{"compound": "orthorhombic CaAg2O4", "space_group": "Pbcm", "method": "r2SCAN meta-GGA", "Ag 4d orbital occupancy per atom": 9.1, "Ag 4d-band center vs. VBM (occupied states) [eV]": -3.86, "O 2p orbital occupancy per atom": 5.0, "O 2p-band center vs. VBM (occupied states) [eV]": -2.20}
{"compound": "CoPt2Se6", "space_group": "C2/m", "method": "r2SCAN+rVV10", "free-carrier plasma frequency [eV]": 2.18, "√⟨v_F²⟩ [×10⁵ m/s]": 3.37, "ρ·λ [×10⁻¹⁶ Ω m²]": 38.2, "minimum unscreened plasma frequency [eV]": 1.50, "plasma frequency along the direction where it is highest [eV]": 2.71, "ρ × λ (best axis) [×10⁻¹⁶ Ω m²]": 26.8}
{"compound": "LaTiPt2Zn", "space_group": "I-4m2", "method": "r2SCAN meta-GGA", "σ_abs/V for a small spherical nanoparticle in water at λ = 400–700 nm [μm²/μm³]": 17, "σ_abs/V for a small spherical nanoparticle in water at λ = 700–1350 nm [μm²/μm³]": 6.3}
{"compound": "tetragonal Ba2Zn7Ga", "space_group": "P-4m2", "method": "r2SCAN meta-GGA", "computed band-gap energy [eV]": 0.0}
{"compound": "rhombohedral Cs2Cu3IrF12", "space_group": "R-3m", "method": "r2SCAN+U", "F 2p orbital occupancy per atom": 5.7, "F 2p-band center vs. VBM (occupied states) [eV]": -4.41}
{"compound": "monoclinic PrTmS3", "space_group": "P21/m", "method": "r2SCAN meta-GGA", "electron effective mass along b [m_0]": 0.33, "conduction-band effective mass at 21° from the a axis [m_0]": 0.53, "conduction-band effective mass at 3° from [101] [m_0]": 0.57}
{"compound": "orthorhombic Zn4Si2O7(OH)2·H2O", "space_group": "Imm2", "method": "r2SCAN meta-GGA", "energy separation between the two highest valence bands [eV]": 0.06}
{"compound": "monoclinic RbK2PuBr6", "space_group": "P21/c", "method": "r2SCAN+U", "total magnetic moment per atom [μB/atom]": 0.5}
{"compound": "Ba4IrAu", "space_group": "I4/mcm", "method": "r2SCAN meta-GGA", "interband imaginary permittivity ε″ at 3 eV": 5.7, "interband imaginary permittivity ε″ at 5 eV": 7.2}
{"compound": "rhombohedral HgSnF6", "space_group": "R-3", "method": "r2SCAN meta-GGA", "Hg 5d orbital occupancy per atom": 9.9, "Hg 5d-band center vs. VBM (occupied states) [eV]": -3.01, "Sn 5s orbital occupancy per atom": 0.5, "Sn 5s-band center vs. VBM (occupied states) [eV]": -6.04, "Sn 5p orbital occupancy per atom": 0.6, "Sn 5p-band center vs. VBM (occupied states) [eV]": -3.39}
{"compound": "triclinic C12H14ClN5O4", "space_group": "P-1", "method": "r2SCAN+rVV10", "volume [Å³ per atom]": 9}
{"compound": "SrMg9Pt2", "space_group": "I41/amd", "method": "r2SCAN meta-GGA", "⟨q_Bader⟩(Sr) [e]": 1.31, "⟨q_Bader⟩(Mg) [e]": 0.94, "⟨q_Bader⟩(Pt) [e]": -4.91}
{"compound": "monoclinic LaIrGa2", "space_group": "P21/m", "method": "r2SCAN meta-GGA", "interband imaginary permittivity ε″ at 0.5 eV": 67, "interband imaginary permittivity ε″ at 0.75 eV": 48, "interband imaginary permittivity ε″ at 1 eV": 31, "interband imaginary permittivity ε″ at 1.25 eV": 25, "interband imaginary permittivity ε″ at 1.5 eV": 26, "interband imaginary permittivity ε″ at 2 eV": 21}
{"compound": "B2 OsSi", "method": "r2SCAN meta-GGA", "NN Os–Si separation [Å]": 2.54}
{"compound": "tetragonal Ta5Ga3", "space_group": "I4/mcm", "method": "r2SCAN meta-GGA", "bulk modulus [GPa]": 199}
{"compound": "orthorhombic Au3Zn4", "space_group": "Immm", "method": "r2SCAN meta-GGA", "Au 5d orbital occupancy per atom": 9.8, "band center ε_5d − E_F of occupied Au states [eV]": -5.24, "Zn 3d orbital occupancy per atom": 10, "band center ε_3d − E_F of occupied Zn states [eV]": -7.94}
{"compound": "TiNb6Mo", "space_group": "Cmmm", "method": "r2SCAN meta-GGA", "Ti 3d orbital occupancy per atom": 2.7, "band center ε_3d − E_F of occupied Ti states [eV]": -1.30, "Nb 4d orbital occupancy per atom": 4.3, "band center ε_4d − E_F of occupied Nb states [eV]": -1.74, "Mo 4d orbital occupancy per atom": 5.3, "band center ε_4d − E_F of occupied Mo states [eV]": -1.88}
{"compound": "tetragonal LaRu4Ge6", "space_group": "I-42m", "method": "r2SCAN meta-GGA", "free-carrier plasma frequency [eV]": 1.92, "√⟨v_F²⟩ [×10⁵ m/s]": 2.35, "ρ·λ [×10⁻¹⁶ Ω m²]": 31.7, "minimum unscreened plasma frequency [eV]": 1.89, "plasma frequency along the direction where it is highest [eV]": 1.98, "ρ × λ (best axis) [×10⁻¹⁶ Ω m²]": 29.7}
{"compound": "orthorhombic Ba2SrCaSb2O", "space_group": "Immm", "method": "r2SCAN+rVV10", "electric field gradient V_zz at Ba [×10²¹ V/m²]": -0.55, "quadrupole asymmetry parameter for barium": 0.07, "unsigned quadrupole coupling constant (QCC) of Ba [MHz]": 3.14, "highest pure quadrupole resonance frequency of barium [MHz]": 1.57, "electric field gradient V_zz at Sr [×10²¹ V/m²]": -9.01, "quadrupole asymmetry parameter for strontium": 0.02}
{"compound": "C15 NbCr2", "space_group": "Fd-3m", "method": "r2SCAN meta-GGA", "reflectance at a wavelength of 450 nm [%]": 64, "reflectance at a wavelength of 550 nm [%]": 66, "reflectance at a wavelength of 633 nm [%]": 65, "reflectance at a wavelength of 650 nm [%]": 65}
{"compound": "orthorhombic LaAuSnTe3", "space_group": "Cmcm", "method": "r2SCAN+rVV10", "Sn 5s-band center vs. VBM (occupied states) [eV]": -6.36, "Sn 5p orbital occupancy per atom": 1.8, "Te 5s orbital occupancy per atom": 1.8, "Te 5s-band center vs. VBM (occupied states) [eV]": -11.15, "Te 5p orbital occupancy per atom": 4.4, "Te 5p-band center vs. VBM (occupied states) [eV]": -2.56}
{"compound": "Y4MgS5", "space_group": "I4/m", "method": "r2SCAN meta-GGA", "Y 4d orbital occupancy per atom": 2.2, "S 3p orbital occupancy per atom": 4.8, "band center ε_3p − E_F of occupied S states [eV]": -5.52}
{"compound": "tetragonal YIn2Bi", "space_group": "P4/mmm", "method": "r2SCAN+rVV10", "reflectance at a wavelength of 450 nm [%]": 65, "reflectance at a wavelength of 550 nm [%]": 69, "reflectance at a wavelength of 633 nm [%]": 71, "reflectance at a wavelength of 650 nm [%]": 71}
{"compound": "Sr2Ir3AuSb4", "space_group": "P-4m2", "system": "121Sb Mössbauer spectrum", "method": "r2SCAN meta-GGA", "average Mössbauer isomer shift (IS) referenced to InSb [mm/s]": 1.67}